Within DFT (PBEsol), SrMg₂Sn₂ [I4/mmm, tetragonal] is found to have a formation enthalpy of -0.47 eV/atom.
Within vdW-DF-C09, Tl₂MgSiS₄ [I4̄2m, tetragonal] is found to have a bulk modulus of 37 GPa.